First-principles data

Cu(111) (clean surface), surface Cu atom (bonded to 9 Cu, and to N of the adsorbate; 0.2 Å above the adsorbate-free surface's top heavy atom; one of 2 alike) beside intact adsorbed Sn(NMe2)4, θ = 0.67 nm⁻²
functional: PBEsol ΔSCF on r²SCAN+rVV10 geometries
remark: its lab check passed, but had no case like this; partly dissociated, with a bond stretched by over 18%; at best metastable, as a reacted form is lower
Cu 2p3/2 BE (vs. EF, one-point calibration to experiment): 932.51 eV
XPS chemical shift of Cu 2p3/2 from the substrate component: -0.30 eV

bare Cu2O(111), surface Cu atom (bonded to O, and to C of the adsorbate; 0.5 Å below the adsorbate-free surface's top heavy atom) beside intact adsorbed hexafluoroacetylacetone (enol), coverage 0.81 per nm²
functional: r²SCAN ΔSCF on r²SCAN+rVV10 geometries
remark: its lab check passed, but had no case like this; another termination may be more stable; the surface is metastable, as it has a lower form; includes a rearrangement of the slab; its calibration, in a metal, may not carry over; at best metastable, as a reacted form is lower; less sure for a transition metal in a compound
BE(Cu 2p3/2) relative to E_vac of the surface prior to adsorption (single-line experimental calibration): 937.85 eV